Calculated properties

transition-state theory on rev-vdW-DF2//r2SCAN+rVV10 run on clean (110) surface of tungsten, reaction C4H10N* → C4H8 + NH2* at a full inhibitor layer of butylamine (bound by BuNH2 → C4H10N* + ½ H2; 6.1 per nm²), slab cell with a surface area of 1.48 nm² (remark: r2SCAN+rVV10 missed its lab check on layers' densities and losses; with estimated vibrations) finished: decadic logarithm of the rate constant for the forward step in s⁻¹ at 250 °C = -2.7
transition-state theory on optB88-vdW//r2SCAN+rVV10 run on amorphous Al2O3 with 7.2 OH/nm², reaction C4H10O3P* + H* → C4H10 + HO3P* at a full inhibitor layer of butylphosphonic acid (bound by BuPO3H2 + OH* → PC4H10O3* + H2O; 5.4 per nm²), slab cell with a surface area of 1.11 nm² (remark: r2SCAN+rVV10 missed its lab check on layers' densities and losses; a higher saddle may lie on the way; one patch of a glass that a learned potential made; other bonds change too; the slab has a lower form; with estimated vibrations) finished: decadic logarithm of the rate constant for the forward step in s⁻¹ at 250 °C = -18.8
transition-state theory on rev-vdW-DF2//r2SCAN+rVV10 run on amorphous Si3N4 with 4.3×10¹⁴ cm⁻² NH2 and 4.3×10¹⁴ cm⁻² NH, reaction C7H5O2* + H* → C6H6 + CO2* at a full inhibitor layer of benzoic acid (bound by PhCOOH + NH2* → C7H5O2* + NH3; 4.3 per nm²), slab cell with a surface area of 1.16 nm² (remark: r2SCAN+rVV10 missed its lab check on layers' densities and losses; its edge-sharing tetrahedra may be unusually reactive; one patch of a glass that a learned potential made; the slab has a lower form; with estimated vibrations) finished: decadic logarithm of the rate constant for the forward step in s⁻¹ at 250 °C = -21.2
transition-state theory on rev-vdW-DF2//r2SCAN+rVV10 run on clean (111) surface of copper, reaction C2H3O2* → C2H3O* + O* at a full inhibitor layer of acetic acid (bound by AcOH → C2H3O2* + ½ H2; 6.7 per nm²), slab cell with a surface area of 1.48 nm² (remark: r2SCAN+rVV10 missed its lab check on layers' densities and losses) finished: decadic logarithm of the rate constant for the forward step in s⁻¹ at 250 °C = -8.8
transition-state theory on optB88-vdW//r2SCAN+rVV10 run on amorphous HfO2 with 6.7 OH/nm², reaction C4H9S* → C4H8 + S* + H* at a full inhibitor layer of butanethiol (bound by BuSH + OH* → C4H9S* + H2O; 3.3 per nm²), slab cell with a surface area of 1.19 nm² (remark: r2SCAN+rVV10 missed its lab check on layers' densities and losses; one patch of a glass that a learned potential made; with estimated vibrations) finished: decadic logarithm of the rate constant for the forward step in s⁻¹ at 250 °C = -5.4
transition-state theory on ωB97M-V//r2SCAN+rVV10 run on amorphous TiO2 with 4.1 OH/nm², reaction C4H9S* → C4H8 + S* + H* at a full inhibitor layer of butanethiol (bound by BuSH + OH* → C4H9S* + H2O; 2.7 per nm²), slab cell with a surface area of 1.46 nm² (remark: r2SCAN+rVV10 missed its lab check on layers' densities and losses; one patch of a glass that a learned potential made; with estimated vibrations) finished: decadic logarithm of the rate constant for the forward step in s⁻¹ at 250 °C = -10.6
transition-state theory on optB88-vdW//r2SCAN+rVV10 run on amorphous SiO2 with 4.1 OH per nm², reaction C4H10O3P* + H* → C4H10 + HO3P* at a full inhibitor layer of butylphosphonic acid (bound by BuPO3H2 + OH* → PC4H10O3* + H2O; 3.4 per nm²), 1.45 nm² cell (remark: r2SCAN+rVV10 missed its lab check on layers' densities and losses; one patch of a glass that a learned potential made; the slab has a lower form; with estimated vibrations) finished: decadic logarithm of the rate constant for the forward step in s⁻¹ at 250 °C = -16.8